Simulation summary

compound, system, functional, remark, result
the reaction CCCCHO* → CCCCO* + H* on Mo(110), -, optB88-vdW//rev-vdW-DF2, not checked against measurements, energy of reaction with all species adsorbed separately 0.40 eV
Si(001)-(2×1) slab with the remaining surface sites passivated by hydrogen, "band of the umbrella of SiH3 bonded to Si (mixed with the umbrella of SiH3 bonded to Ge; one mode per cell) at the reacting site after the step Si2H6(g) → SiH3* + SiH3* (at neighbouring atoms of two dimers in one row (bare Si and bare Ge)), slab model with a cell area of 2.4 nm²", rev-vdW-DF2, the product may have lower forms, harmonic frequency 840 cm⁻¹
"hydroxylated monoclinic HfO2(-111) surface (2.3 terminal OH/nm², 2.3 bridging OH/nm²)", "surface Hf atom (bonded to 6 O, and to N of the adsorbate; 1.8 Å below the adsorbate-free surface's top heavy atom) beside the adsorbed product of the step O-Hf(C5H5)(NMe2)2* + H2O → O-Hf(C5H5)(NMe2)(OH)* + HNMe2 (earlier: HfCp(NMe2)3 binds at O-H and loses NMe2 as HNMe2), at a coverage of 0.76/nm²", r2SCAN ΔSCF on r2SCAN+rVV10 geometries, "its lab check passed, but had no case like this; the product may have lower forms; less sure for a transition metal in a compound", "Hf 4f7/2 core-level shift with respect to the substrate line 0.03 eV; Hf 4f7/2 XPS shift due to initial-state effects, measured from the substrate's own peak 0.05 eV; final-state component of the Hf 4f7/2 CLS (referenced to the substrate line) -0.02 eV"
Zr vacancy in amorphous Zr41Si11N48, avg. over sites, r2SCAN, not checked against measurements; a learned potential made the glass; sites were chosen for an easy hop of the host's atom, formation energy under Zr-rich conditions (μ_Zr set to bulk Zr) 3.45 eV
gas-phase reaction Sn(tBu)(NMe2)3 → SnH(tBu)(NMe2)2 + MeN=CH2, -, transition-state theory on r2SCAN-D4//PBE0-D3(BJ), not checked against measurements, log10 k_uni (s⁻¹) in the high-pressure limit at 200 °C -9.9; log10 k_uni (s⁻¹) in the high-pressure limit at 300 °C -5.8; log10 k_uni (s⁻¹) in the high-pressure limit at 400 °C -2.9
Ti-doped polar orthorhombic Hf0.5Zr0.5O2 (Pca2₁) with Ti on 6.25% of cation sites, "uniform cation-plane-crossing switching path through Pbcm (oxygen crosses), (111) film, ε_biax = 0%, one quasirandom Hf15Zr15Ti2O64 cell", HSE06 on r2SCAN+rVV10 geometries, -, computed energy gap (at the transition state) 4.72 eV
gaseous ScCl3(OH2), -, PBE0-D3(BJ), -, "shortest Sc-Cl bond in the coordination sphere of the central atom 2.284 Å; longest Sc-Cl bond length, centre to ligand 2.300 Å; central-atom-to-ligand Sc-O distance 2.178 Å; IAO partial charge of the central Sc atom 1.26 e; QTAIM charge on the central Sc 2.02 e"
N_O defect in a-Ga-Zn-O (Ga/Zn = 1/1), "O site, d(Ga–O) = 1.80, 1.83 Å and d(Zn–O) = 1.95 Å in the defect-free cell", HSE06 (relaxed in HSE06), "a learned potential made the glass; not checked against measurements, and a related check on crystals missed; one site in one model", "incorporation energy of ½N2 into the O vacancy (initial charge 0, final charge -1, Fermi energy at the CBM, negative if exothermic) 0.30 eV; incorporation energy of ½N2 into the O vacancy (initial charge +2, final charge -1, Fermi energy at the CBM, negative if exothermic) -1.13 eV"